Calculations on AgCoCu$_3$ (Imm2) with SevenNet-l3i5 (machine-learned potential) (remark: without LO-TO splitting) yield a maximum zone-center phonon frequency (no LO-TO splitting) of 243 cm-1. Calculations on Ta3HfMn2Sb2 (Pm) with vdW-DF (remark: doubtful: it includes the strain energy of another functional's geometry) yield a mixing energy relative to Ta$_3$Mn$_3$Sb$_2$ and Ta$_3$Hf$_3$Sb$_2$ in the Pmm2 structure of -41.93 meV atom⁻¹. With DFT (PBE), we obtain for F$_\text{O}$ (next to 2 Fe) in Ba$_2$FeNbO$_6$ (P4/mmm) (16.7% F) (remark: not the ground state) a mean density of states in a window of roughly ±0.4 eV centred on E$_F$ of 0.298 states/eV per atom, a spin polarisation in the vicinity of the Fermi level of -58.28 %, a total spin moment m$_s$ of the cell of 3.928 μB and a maximum local spin moment of 3.439 μB. Calculations on the (11-20) surface of PbSiC2 (P3m1) (5.1 Å film) with PW91 yield an ionization potential of 4.48 eV.